Compound, Case, Theory, Remark, "Infrared intensity (per cell, summed over both in-plane directions) [km/mol]"
(101) surface of α-cristobalite SiO2 with 4.9 Q³ silanols/nm², "band of the O-H stretch of weakly hydrogen-bonded OH bonded to Si (one mode per cell) at the reacting site before the step O-HfCl3* + iPrOH → O-HfCl2(OiPr)* + HCl (earlier: HfCl4 binds at O-H and loses Cl as HCl), A_cell = 1.6 nm²", PBEsol, "not checked against measurements; rough, from few k-points", 450